Simulation summary

| Formula | Method | Valence band discontinuity ΔE_v (positive if higher in SrMg2N2) [eV] | Conduction band discontinuity ΔE_c (positive if higher in SrMg2N2) [eV] |
|---|---|---|---|
| P-3m1 SrMg2N2(0001) on Fd-3m Ag2MoO4(111) | r2SCAN+rVV10 with HSE06 band edges | 2.24 | 1.69 |